Within DFT-PBEsol, F_O in α-alumina in No. 167 (-1 charge state, F relaxes to an interstitial-like position next to the vacated site) is found to have a shortest F–Al distance among the neighbors of F and of its initial site of 1.76 Å, a stretching constant k(F–Al) for the nearest Al among atoms neighboring F or its starting site of 12.0 eV/Å², an interatomic distance from F to its 2nd nearest Al among the neighbours of F and of its original site of 1.96 Å, a k_stretch(F–Al) for the 2nd nearest Al neighbouring F or its starting site of 2.3 eV/Å², a shortest F–O distance among the neighbors of F and of its initial site of 2.22 Å and a stretching constant k(F–O) for the nearest O among atoms neighboring F or its starting site of 7.8 eV/Å².
F_As in zincblende aluminum arsenide (charge state +2, F relaxed off-center) was studied in DFT (r2SCAN), where its interatomic distance from F to each of its 2 nearest Al among the neighbours of F and of its original site equals 1.91 Å, its spring constant for stretching between fluorine and each of the 2 closest aluminum atoms adjacent to it or to its initial position equals 2.3 eV/Å², its F–Al distance (3rd to 4th nearest Al among the neighbors of F and of its initial site) equals 3.68 Å and its stretching constant k(F–Al) for the 3rd–4th nearest Al among atoms neighboring F or its starting site equals -0.2 eV/Å².